[ωB97X-D3(BJ)] gaseous SbS, name: antimony monosulfide: ZPVE = 0.034 eV, harmonic vibrational wavenumber = 544 1/cm
[HSE06] Y–Ti co-doped polar o-phase Hf0.5Zr0.5O2 (Pca2_1) with Y on 12.5% and Ti on 6.25% of cation sites, compensated by vacancies on 3.12% of O sites, fully relaxed, single Hf13Zr13Y4Ti2O62 SQS (remark: not checked against measurements; the polar phase is strongly distorted): ε∞ (mean) = 4.48
[optB88-vdW//rev-vdW-DF2] the reaction SiICH3* → CH3* + SiI* on Si-terminated TaSi2(10-12) (remark: not checked against measurements): reaction energy with each species adsorbed separately = -0.31 eV
[PBEsol ΔSCF on r2SCAN+rVV10 geometries] amorphous SiO2 with 4.1 Si-CH3 groups/nm², surface Si atom (bonded to 3 O, and to O of the adsorbate; 1.2 Å below the adsorbate-free surface's top heavy atom) beside reacted RuO4 (turned into CH3O4Ru (with CH3 from the slab, on Si)), surface coverage 0.69 nm⁻² (remark: its lab check passed, but had no case like this; one small patch, and a learned potential made the glass; other products may be lower): silicon 2p3/2 ionisation energy referred to the adsorbate-free surface's vacuum level after calibration against a single measured line = 107.66 eV, binding energy offset of the silicon 2p3/2 photoemission peak from the substrate's own peak = -0.17 eV
[optB88-vdW//rev-vdW-DF2] IrO adsorbed on Ir(111) precovered with 7.8 O per nm², 1.03 nm² cell (remark: the same calculation in rev-vdW-DF2 missed its lab check on clean surfaces): ΔEf (vs. Ir(s), H2O(g), H2(g)) = 2.40 eV, coverage-induced change in adsorption energy from the clean surface (positive if weaker) = 1.25 eV
[RPBE//rev-vdW-DF2] an adlayer of MoCp on Mo/Si-terminated tetragonal MoSi2(110), 1.25 nm² cell (remark: not checked against measurements; the surface itself rearranges): integral formation energy per adsorbate at 3.2 nm⁻², Mo(s)/CH4(g)/H2(g) references = 6.33 eV
[RPBE] Co in P63/mmc, Sn replacing Co at the 1/3⟨11-20⟩(0001) edge dislocation, 1/3⟨11-20⟩(0001) slip system, line direction ξ = ⟨1-100⟩, 1 defect per 8.7 Å of line length: Sn nearest-neighbour distance in bulk = 2.61 Å, Lowdin charge of Sn, bulk = -0.69 e, Hirshfeld magnetic moment of Sn in the bulk = 0.11 Bohr magnetons
[DD-r2SCAN] bixbyite In2O3 in Ia-3, Mo-for-In substitution (Mo_In), minimum-energy configuration at every charge state (remark: not checked against measurements): relaxation volume of the defect with charge +2, electron chemical potential at the VBM = -2.3 Å3, V_rel (q = +2, EF = CBM) = 9.1 Å3